H-terminated Si(001)-(2×1) under +1.5% biaxial strain, neutral N atom on Si's site, 2.44 nm² cell / RPBE//r2SCAN+rVV10 (remark: r2SCAN+rVV10 missed its lab check) / segregation energy from the ninth atomic layer to the top atomic layer, with that site's H gone to the gas as ½ H2 (negative if favourable): -1.45 eV
Si(001)-(2×1):H at −3.0% in-plane strain, neutral Bi atom on Si's site, 2.22 nm² cell / HSE06-D3(BJ)//r2SCAN+rVV10 (remark: r2SCAN+rVV10 missed its lab check; a state is metallic, and so sensitive to the k-mesh; its electronic state is in doubt) / segregation energy from the ninth atomic layer to the top atomic layer, with that site's H gone to the gas as ½ H2 (negative if favourable): -1.80 eV